Within SevenNet-0 (machine-learned potential), a (11-20) slab of Ag2CaS2 (space group P-3m1) (10.3 Å film) is found to have a surface energy of 0.52 J/m2.

A (110) slab of Pt2YCa (space group Fm-3m) (4.9 Å film) was studied in DFT (r2SCAN), where its surface energy equals 0.92 J/m2.

Within DFT-PBEsol, a (110) slab of GaLiK2As2 (space group Cmce) (14.4 Å film) is found to have a surface energy of 0.46 J/m2.

Within hybrid DFT (HSE06), the (10-10) surface of CoNi2Cu2 (space group P-3m1) (8.6 Å film) (remark: doubtful: it includes the strain energy of another functional's geometry) is found to have a surface energy of 1.40 J/m2.

Within PET-OMat-S (machine-learned potential), a (11-20) slab of KTe (dipotassium ditelluride) (space group P63/mmc) (8.3 Å film) is found to have a surface energy of 0.22 J/m2.

Within SCAN+rVV10, a (111) slab of L12 Pt3Mg (4.5 Å film) (remark: doubtful: it includes the strain energy of another functional's geometry) is found to have a surface energy of 2.03 J/m2.

A (11-20) slab of Zn2MgN2 (space group P-3m1) (5.0 Å film) was studied in DFT-PBEsol, where its surface energy equals 1.86 J/m2.

The (10-10) surface of TiMoC2 (space group R-3m) (5.3 Å film) was studied in DFT-PBEsol, where its surface energy equals 3.51 J/m2.

A (101) slab of PtTe (space group P42/mmc) (3.4 Å film) was studied in r2SCAN+SOC (remark: doubtful: it includes the strain energy of another functional's geometry), where its surface energy equals 0.73 J/m2.

Within PET-MAD-S 1.6 (machine-learned potential), a (110) slab of InAgZr2 (space group P4/mmm) (6.6 Å film) is found to have a surface energy of 1.47 J/m2.

Within DFT (r2SCAN), a (100) slab of Al2CuPd6 (space group Fmmm) (6.0 Å film) is found to have a surface energy of 1.66 J/m2.

A (110) slab of AlMn3V2 (space group P4/mmm) (8.1 Å film) was studied in DFT (r2SCAN) (remark: doubtful), where its surface energy equals 2.01 J/m2.

The (010) surface of Sc2VC2 (space group C2/c) (9.7 Å film) was studied in DFT (r2SCAN), where its surface energy equals 2.21 J/m2.

A (11-20) slab of Ca2NH (dicalcium nitride hydride) (space group R-3m) (7.1 Å film) was studied in HISS (remark: doubtful: it includes the strain energy of another functional's geometry), where its surface energy equals 1.26 J/m2.

Within SCAN+rVV10, a (110) slab of InPt2Sc (space group P4/mmm) (21.9 Å film) (remark: doubtful: it includes the strain energy of another functional's geometry) is found to have a surface energy of 1.15 J/m2.

A (001) slab of AgPt4 (space group C2/m) (12.0 Å film) was studied in DFT (r2SCAN), where its surface energy equals 2.07 J/m2.

Within DFT (LDA), a (100) slab of InPt2U2 (space group P4/mbm) (11.5 Å film) (remark: not the ground state; doubtful: it includes the strain energy of another functional's geometry) is found to have a surface energy of 2.00 J/m2.

A (100) slab of YbNi2B2C (ytterbium nickel borocarbide) (space group I4/mmm) (6.9 Å film) was studied in DFT (r2SCAN), where its surface energy equals 2.25 J/m2.

A (010) slab of Cd2BaCs2O4 (space group C2/m) (7.9 Å film) was studied in DFT-PBEsol, where its surface energy equals 0.42 J/m2.

The (11-20) surface of Ti4GeC2Bi (space group P-6m2) (6.3 Å film) was studied in r2SCAN+SOC (remark: doubtful: it includes the strain energy of another functional's geometry), where its surface energy equals 1.78 J/m2.

Within MEAM (force field), a (010) slab of Fe4Mn (space group Fmmm) (3.9 Å film) is found to have a surface energy of 2.18 J/m2.

A (110) slab of ZnRhSc2 (space group Fm-3m) (11.5 Å film) was studied in hybrid DFT (HSE06) (remark: doubtful: it includes the strain energy of another functional's geometry), where its surface energy equals 1.39 J/m2.

A (010) slab of CdPbOCl2 (space group P21/c) (6.0 Å film) was studied in DFT (r2SCAN), where its surface energy equals 0.21 J/m2.

The (10-10) surface of Mn3Ni (space group P63/mmc) (4.3 Å film) was studied in DFT (r2SCAN), where its surface energy equals 2.92 J/m2.